According to r2SCAN+rVV10 on rev-vdW-DF2 geometries, an ordered monolayer of the thiol C12H10S (R-SH → RS* + ½ H2, R = biphenyl-4-yl) on Pt(111) (clean surface) (remark: this kind of calculation missed its lab check) has an optimal packing density among 3.75, 4.28 and 5 (lowest energy per molecule) of 3.75 molecules/nm².

According to r2SCAN+rVV10, the reaction C4H10O3P* + H* → C4H10 + HO3P* at a full inhibitor layer of butylphosphonic acid (bound by BuPO3H2 + OH* → PC4H10O3* + H2O; 5.4 per nm²) on amorphous Al₂O₃ with 7.2 OH/nm² (1.11 nm² supercell) (remark: one patch of a glass that a learned potential made; other bonds change too; the slab has a lower form) has a Bader charge of the reacting O atom at the transition state of -1.46 e, a Bader charge of the reacting H atom at the transition state of 0.60 e, a Bader charge of the reacting C atom at the transition state of -0.34 e and a Bader charge of the reacting P atom at the transition state of 3.68 e.